Simulation summary

Q: What does AM05 give for a neutral Au vacancy (V_Au) (next to 10 Au and 2 Pt) in Au3Pt (Pmmm) (32-atom simulation cell)?
A: The density of states N(E) averaged over approximately EF ± 0.4 eV is 0.465 states/eV per atom.

Task: estimate the HSE06 result for Ag substituting for Pd (8-fold site) in YPd3Ga4 (P4/mmm) (16.7% Ag).
Answer: density of states N(E) averaged over approximately EF ± 0.4 eV 0.389 states/eV per atom